Q: What does ωB97M-V//PBE0-D3(BJ) give for the gas-phase reaction SiCl2(NMe2)2 → SiCl2(NMe2) + NMe2 (remark: not checked against measurements)?
A: The DH_298 (bond dissociation enthalpy) is 414.8 kJ/mol, the Gibbs free energy of reaction at 298 K and 1 bar is 354 kJ/mol, the Gibbs free energy of reaction at 500 K and 1 bar is 313 kJ/mol and the Gibbs free energy of reaction at 700 K and 1 bar is 271 kJ/mol.

Q: What does ωB97M(2)//PBE0-D3(BJ) give for the gas-phase reaction Fe(thd)3 → Fe(thd)2 + thd (thd: 2,2,6,6-tetramethyl-3,5-heptanedionato) (remark: not checked against measurements; a ground state's spin is unsure)?
A: The DH_298 (bond dissociation enthalpy) is 245.7 kJ/mol.

Q: What does r²SCAN-D4//PBE0-D3(BJ) give for the gas-phase reaction GeCl3(iPr-amd) → GeCl3 + iPr-amd (iPr-amd: N,N'-diisopropylacetamidinato) (remark: not checked against measurements)?
A: The DH_298 (bond dissociation enthalpy) is 291.6 kJ/mol.

Q: What does ωB97M(2)//PBE0-D3(BJ) give for the gas-phase reaction Si(iPr)Cl3 → SiCl3 + iPr?
A: The DH_298 (bond dissociation enthalpy) is 376.7 kJ/mol.

Q: What does CCSD(T)//PBE0-D3(BJ) give for the gas-phase reaction Ti(CH2Ph)(NMe2)3 → Ti(NMe2)3 + CH2Ph?
A: The DH_298 (bond dissociation enthalpy) is 258.4 kJ/mol.

Task: estimate the r²SCAN-D4//PBE0-D3(BJ) result for the gas-phase reaction GeF2Cl2 → GeFCl2 + F.
Answer: DH_298 (bond dissociation enthalpy) 494.8 kJ/mol

Task: estimate the r²SCAN-D4//PBE0-D3(BJ) result for the gas-phase reaction MgCp2(PMe3) → MgCp2 + PMe3 (remark: not checked against measurements).
Answer: DH_298 (bond dissociation enthalpy) 29.4 kJ/mol

Q: What does PBE0-D3(BJ) give for the gas-phase reaction MnI2 → MnI + I?
A: The DH_298 (bond dissociation enthalpy) is 310.4 kJ/mol and the entropy of reaction at 298 K and 1 bar is 127 J/(mol K).

Q: What does CCSD(T)//PBE0-D3(BJ) give for the gas-phase reaction Rh(iPr-amd)(CO)2 → Rh(iPr-amd)(CO) + CO (iPr-amd: N,N'-diisopropylacetamidinato) (remark: not checked against measurements)?
A: The DH_298 (bond dissociation enthalpy) is 216.6 kJ/mol.

Q: What does PBE0-D3(BJ) give for the gas-phase reaction Al(NHtBu)3 → Al(NHtBu)2 + NHtBu (remark: not checked against measurements)?
A: The DH_298 (bond dissociation enthalpy) is 388.9 kJ/mol and the entropy of reaction at 298 K and 1 bar is 215 J/(mol K).

Task: estimate the r²SCAN-D4//PBE0-D3(BJ) result for the gas-phase reaction Zr(NMe2)4(OMe2) → Zr(NMe2)4 + Me2O (remark: not checked against measurements).
Answer: DH_298 (bond dissociation enthalpy) 40.2 kJ/mol

Task: estimate the PBE0-D3(BJ) result for the gas-phase reaction SnCl2(thf) → SnCl2 + THF (thf: tetrahydrofuran) (remark: not checked against measurements).
Answer: DH_298 (bond dissociation enthalpy) 79.2 kJ/mol and entropy of reaction at 298 K and 1 bar 164 J/(mol K)

Q: What does PBE0-D3(BJ) give for the gas-phase reaction InH3(CO) → InH3 + CO (remark: this method missed its lab check)?
A: The DH_298 (bond dissociation enthalpy) is 25.8 kJ/mol and the entropy of reaction at 298 K and 1 bar is 109 J/(mol K).

Q: What does ωB97M(2)//PBE0-D3(BJ) give for the gas-phase reaction InH2(iBu) → InH2 + iBu (remark: not checked against measurements)?
A: The DH_298 (bond dissociation enthalpy) is 260.8 kJ/mol.

Q: What does CCSD(T)//PBE0-D3(BJ) give for the gas-phase reaction Zr(OMe)4 → Zr(OMe)3 + OMe (remark: not checked against measurements)?
A: The DH_298 (bond dissociation enthalpy) is 472.2 kJ/mol.

Task: estimate the PBE0-D3(BJ) result for the gas-phase reaction Y(iPrCp)3 → Y(iPrCp)2 + iPrCp (remark: not checked against measurements).
Answer: DH_298 (bond dissociation enthalpy) 385.4 kJ/mol and entropy of reaction at 298 K and 1 bar 223 J/(mol K)